First-principles data

bare TiN(100) surface, bis(ethylcyclopentadienyl)ruthenium adsorbed on a full inhibitor layer of methanesulfonic acid (bound by MeSO3H → CH3SO3* + ½ H2; 5.6 per nm²), A = 1.78 nm², P = 10 Pa by transition-state theory on optB88-vdW//r2SCAN+rVV10 (remark: not checked against measurements; with estimated vibrations) => log10 of the equilibrium fractional coverage of the molecular (non-dissociated) precursor state at 250 °C, ignoring its reactions -6.9
hydroxylated monoclinic HfO2(-111) surface with 2.3 terminal and 2.3 bridging OH groups per nm², bis(ethylcyclopentadienyl)ruthenium adsorbed on a full inhibitor layer of aniline (bound by aniline + OH* → C6H6N* + H2O; 4.6 per nm²), A = 1.31 nm², P = 10 Pa by transition-state theory on HSE06-D3(BJ)//r2SCAN+rVV10 (remark: not checked against measurements; with estimated vibrations) => log10 of the equilibrium fractional coverage of the molecular (non-dissociated) precursor state at 250 °C, ignoring its reactions -8.9
methylated amorphous SiO2 (a model of SiOCH), with 2.8 Si-CH3 and 1.4 OH per nm², carrying the product of O-H* + MoCp2H2 → O-MoH2(C5H5)* + CpH, H2 adsorbed, A = 1.45 nm² per cell by ωB97M-V//r2SCAN+rVV10 (remark: not checked against measurements; one patch of a glass that a learned potential made; the slab may have a lower form) => energy change on adsorption of the intact molecule (negative if bound) -0.24 eV
clean (0001) facet of Ru, reaction Ru(tmm)(CO)3 → Ru(tmm)(CO)3* (between the inhibitors; Ru(tmm)(CO)3 = tricarbonyl(trimethylenemethane)ruthenium) at a full inhibitor layer of (3-aminopropyl)triethoxysilane (bound by APTES → SiC9H22NO3* + ½ H2; 1.3 per nm²), A = 1.57 nm² per cell by optB88-vdW//r2SCAN+rVV10 (remark: not checked against measurements) => reaction energy to the adsorbed products, relative to the separated reactants -2.17 eV